First-principles data

PbThTeO6 (space group P212121) by r²SCAN → magnetic moment per atom 0.00 μB per atom